Simulation summary

## the reaction Zr(C2H5)Br3* → Zr(C2H4)Br3* + H* on Al-terminated D023-ZrAl3(110)
harmonic transition-state theory on r2SCAN+rVV10//rev-vdW-DF2 results
remark: the same calculation in rev-vdW-DF2 missed its lab check on barriers; the barrier may be too low, as DFT didn't follow the whole path
log10 of the forward rate constant in s⁻¹ (200 °C): 6.4
log10 of the forward rate constant in s⁻¹ (300 °C): 7.6
log10 of the forward rate constant in s⁻¹ (400 °C): 8.4
log10 of the backward rate constant in s⁻¹ (300 °C, per site at unit coverages): 6.4